First-principles data

With HSE06, we obtain for Lu3ScO6 (space group R-3, #148) a mean atomic volume of 13.4 Å³ per atom.
With r²SCAN, we obtain for DyGaO3 (space group P6_3cm, #185) a formation enthalpy of -3.02 eV per atom.
With r²SCAN, we obtain for Ti5C4Bi (space group R-3m, #166) (remark: the magnetic order is undecided) a largest local moment of 0.28 Bohr magnetons, a volume magnetization μ_0M of 0.00 T, an absolute spin polarisation at the Fermi level of 0.00 % and an energetic preference for ferromagnetism over the lowest-lying alternative ordering of -1.6 meV per magnetic atom.
Calculations on HfB2O5 (space group Pbcn) with r²SCAN yield a shear elastic modulus of 42 GPa and a Young's modulus (Y) of 108 GPa.
With r²SCAN, we obtain for BaAgGe (space group P6_3/mmc, #194) a net spin moment of 0.00 μB/atom.
With r2SCANh, we obtain for Rb5Ti3ON5 (space group Ima2, #46) a net spin moment of 0.00 μB/atom.
With r²SCAN, we obtain for Cs3K9B24O40Br4 (space group Cm, #8) a mass density of 3.03 g/cm³, an energy relative to the most stable decomposition products of 10 meV/atom and a cohesive energy of the solid of 5.99 eV per atom.
With r²SCAN, we obtain for Ta2Nb3Re5 (space group P4/mmm, #123) a mean atomic volume of 16.2 Å³ per atom.
Calculations on AgMgPS4 (space group Pna21) with r2SCAN+rVV10 yield a shear elastic modulus of 15 GPa and a Young's modulus (Y) of 39 GPa.
With the study of doping limits (r2SCAN, against HSE06's band edges), we obtain for NaLi5Ga7AlSb2Te12 (space group P1, #1) a depth of the n-type pinning level below the bottom of the conduction band of 0.72 eV, a p-type Fermi-level pinning energy above the valence-band maximum of 0.67 eV and a lower of the n-type and p-type doping limits of 0.67 eV.
Calculations on K2PdSe2 (space group Immm, #71) with r²SCAN yield a formation enthalpy of -1.06 eV per atom.
With r²SCAN, we obtain for CaZnS2 (space group Pna2_1, #33) a formation enthalpy of -1.58 eV per atom.
With r²SCAN, we obtain for WGe (space group P4/nmm, #129) a shear elastic modulus of 151 GPa and a Young's modulus (Y) of 366 GPa.
Calculations on a (0001)-oriented surface of Sc2Ta2W3Re2 (space group P-3m1, #164) with r2SCAN+rVV10 yield an E_surf of 3.04 J/m2.
With r²SCAN, we obtain for the (10-11) surface of Ta4CN3 (space group P-6m2) an E_surf of 2.95 J/m2.
Calculations on Ga2Ge2O7 (space group P2_1/c, #14) (carriers: electrons) with HSE06 yield an effective mass m* of electrons along the axis of smallest mass from the HSE06 hybrid functional of 0.32 m₀, a HSE06 conduction-band effective mass in the heavy-mass direction of 0.34 m₀, an assured HSE06 electron DOS effective mass of 0.32 m₀, a N_v*K* (electrons, HSE06) of 1, an assured electron Fermi-surface complexity factor N_v*K* at the HSE06 level of 1 and a minimum vertical separation between the two lowest conduction bands near the CBM (HSE06) of 2.22 eV.
Calculations on W2MoAu2Si5 (space group Pmmn, #59) (compare: mixture) with PBEsol against the same mixture relaxed again yield a ΔE vs. competing-phase mixture (PBEsol) of 41 meV/atom.
Calculations on BaYCuSe3 (space group Cmcm, #63) with DD-r2SCANH with spin-orbit coupling yield a smallest vertical gap relative to the band gap E_g, both from DD-r2SCANH of 0.29 eV.
With the study of doping limits (r2SCAN, against HSE06's band edges), we obtain for SrZrSe3 (space group Pnma, #62) a p-type Fermi-level pinning energy above the valence-band maximum of -0.52 eV and a depth of the n-type pinning level below the bottom of the conduction band of -0.53 eV.
Calculations on TiRu3Al2 (space group P-3m1, #164) with revTPSS yield a mass density of 8.26 g/cm³ and a DOS at the Fermi level of 0.71 per eV per atom.
Calculations on Mg2Ta2Ru3 (space group I4/mmm, #139) with r²SCAN yield a mean atomic volume of 16.4 Å³ per atom.
With r²SCAN, we obtain for a (110)-oriented surface of KBaRhMoO6 (space group F-43m, #216) an E_surf of 1.32 J/m2.
With r²SCAN, we obtain for Hf3SnO8 (space group P-1) a mean atomic volume of 11.6 Å³ per atom.
Calculations on BeRh2S4 (space group Fd-3m) (elements: metals) with r²SCAN yield a ΔE for the lowest-energy site swap of two unlike atoms of 1.47 eV.
Calculations on K4SnSe4 (space group P-43n, #218) with r2SCAN+rVV10 yield a mass density of 3.23 g/cm³, an energy relative to the most stable decomposition products of -35 meV/atom and a cohesive energy of the solid of 3.20 eV per atom. Experimentally, K4SnSe4 (orthorhombic) has a density of 3.13 g/cm³ (single crystal, calculated from X-ray cell).
With r²SCAN, we obtain for Zn9Ge8Ta2O30 (space group R-3, #148) a mass density of 6.69 g/cm³, an energy relative to the most stable decomposition products of 44 meV/atom and a cohesive energy of the solid of 4.88 eV per atom.
Calculations on Li2PrAlO4 (space group I-42m, #121) with LDA (remark: 4f moments left out) yield a net spin moment of 0.00 μB/atom.
With r²SCAN, we obtain for Y3TaN4 (space group Cmmm, #65) a net spin moment of 0.00 μB/atom.
Calculations on a (10-14)-oriented surface of BiPt2P7F24 (space group R3m, #160) with r2SCAN+rVV10 yield an E_surf of 0.15 J/m2.
With r²SCAN, we obtain for NaCa3CoO6 (space group R-3c) a calculated band gap E_g of 0.16 eV.
Calculations on the (01-15) surface of MnRh2Ga2Al2 (space group R-3m) with RPBE yield a ΔE_H (RPBE) of -0.16 eV.
Calculations on YThSi2 (space group P2_1/m, #11) with r²SCAN yield a mean atomic volume of 23.1 Å³ per atom.